Simulation summary

With LDA, we obtain for Hf4Al2CN (P-3m1) (+0.5% biaxial strain in the (0001) plane) a density of states within about 0.2 eV of the Fermi energy of 0.356 states/eV per atom, an energy relative to the unstrained structure of 0.711 meV atom⁻¹ and a ⟨σ_∥⟩ (tension positive) of 1.501 GPa. With PBEsol, we obtain for Pd4LaGd (F-43m) (+2% biaxial strain in the (001) plane, other dimensions held) (remark: doubtful) a density of states within about 0.2 eV of the Fermi energy of 0.506 states/eV per atom and a spin polarisation near the Fermi level of -33.49 %. Calculations on AuAgKCsCl6 (F-43m) with r2SCAN yield a density of states within about 0.2 eV of the Fermi energy of 0.229 states/eV per atom. Calculations on CoTiSi (P-62m) (-3% uniaxial strain along [1-100]) with r2SCAN yield a density of states within about 0.2 eV of the Fermi energy of 0.630 states/eV per atom. With SCAN, we obtain for Zn4HfLa2Ca (R-3m) (+2% uniaxial strain along [0001]) a density of states within about 0.2 eV of the Fermi energy of 0.934 states/eV per atom. With PBE, we obtain for A15 vanadium-gallium (+1.5% uniaxial strain along [001]) a density of states within about 0.2 eV of the Fermi energy of 1.874 states/eV per atom, an energy relative to the unstrained structure of 1.505 meV atom⁻¹ and a uniaxial stress σ (positive in tension) of 1.783 GPa. With optB88-vdW, we obtain for C40 titanium disilicide a density of states within about 0.2 eV of the Fermi energy of 0.426 states/eV per atom. Calculations on MnB2VO6 (R-3) with LAK yield a density of states within about 0.2 eV of the Fermi energy of 0.326 states/eV per atom, a spin polarisation near the Fermi level of 100 % and a largest single-site spin moment (m_max) of 4.216 μ_B. Calculations on NiTiSi4 (R-3m) (-1% uniaxial strain along [11-20]) with r2SCAN yield a density of states within about 0.2 eV of the Fermi energy of 0.312 states/eV per atom. With LAK, we obtain for Pb2KSbF2 (P-6m2) (at 2 GPa) a density of states within about 0.2 eV of the Fermi energy of 0.116 states/eV per atom. With LAK, we obtain for TaTiSi4 (Amm2) a density of states within about 0.2 eV of the Fermi energy of 0.383 states/eV per atom. With PBE, we obtain for Ta2VMn (P2/m) (-2% biaxial strain in the (001) plane) a density of states within about 0.2 eV of the Fermi energy of 1.004 states/eV per atom, a mean magnitude of the group velocity on the Fermi surface of 3.623 10⁵ m/s and a ⟨σ_∥⟩ (tension positive) of -5.155 GPa. With rSCAN, we obtain for ordered Hf0.5Zr0.25Ti0.25N (Cm) a density of states within about 0.2 eV of the Fermi energy of 0.347 states/eV per atom. With PBEsol, we obtain for CrMoW2N4 (P-3m1) (-1% uniaxial strain along [0001]) (remark: doubtful: the average over energy may be far from the value at the Fermi level itself, and can even change the other way) a density of states within about 0.2 eV of the Fermi energy of 0.459 states/eV per atom. With r2SCAN, we obtain for TiNbSi2 (Cmmm) (on the lattice of HfTiSi2) a density of states within about 0.2 eV of the Fermi energy of 0.585 states/eV per atom. Calculations on AgCo (P-6m2) with LAK yield a density of states within about 0.2 eV of the Fermi energy of 0.388 states/eV per atom, a mean magnitude of the group velocity on the Fermi surface of 6.230 10⁵ m/s, a spin polarisation near the Fermi level of -40.91 % and a largest single-site spin moment (m_max) of 2.018 μ_B.